DFT results

| compound | space group | system | theory | E_f [eV] |
|---|---|---|---|---|
| orthorhombic H2ILiSe | Pmma | neutral vacancy on the Li sublattice (V_Li), 40-atom supercell, referenced to the pure elements | PBEsol | 3.15 |